Simulation summary

- TiTaRuAl [Pmmm]: r2SCAN+SOC mean density of states in a window of roughly ±0.2 eV centred on E$_F$ 0.716 states/eV per atom, average v$_F$ 4.033 10⁵ m/s
- LaRuNiP2 [I-4m2]: GGA-PBEsol mean density of states in a window of roughly ±0.2 eV centred on E$_F$ 0.828 states/eV per atom, isotropic shear modulus μ (Hill approximation) 49.57 GPa, VRH Young's modulus 131.1 GPa, elastic modulus C$_{11}$ 215.3 GPa, elastic modulus C$_{12}$ 104.7 GPa, elastic modulus C$_{13}$ 91.14 GPa
- SnInAgTi [#47]: r2SCAN+SOC mean density of states in a window of roughly ±0.2 eV centred on E$_F$ 0.458 states/eV per atom, average v$_F$ 4.766 10⁵ m/s
- CuPdSr$_2$ [#160], -1% biaxial strain in the (11-20) plane: mBEEF mean density of states in a window of roughly ±0.2 eV centred on E$_F$ 0.656 states/eV per atom, average v$_F$ 4.821 10⁵ m/s
- CuGeAsS [#160], on the lattice of CuGeAsSe: rVV10 mean density of states in a window of roughly ±0.2 eV centred on E$_F$ 0.110 states/eV per atom
- AlCu$_5$ [#216], on the lattice of Cu5Sn: WC mean density of states in a window of roughly ±0.2 eV centred on E$_F$ 0.426 states/eV per atom
- Ta3Nb3Ir2 [Pmm2]: OFR2 mean density of states in a window of roughly ±0.2 eV centred on E$_F$ 0.509 states/eV per atom
- Zr$_3$C [#71]: GGA-PBEsol mean density of states in a window of roughly ±0.2 eV centred on E$_F$ 0.864 states/eV per atom, average v$_F$ 2.784 10⁵ m/s, directionally averaged bare plasma frequency 3.552 eV, orientation-averaged ρλ product 13.86 10⁻¹⁶ Ω m²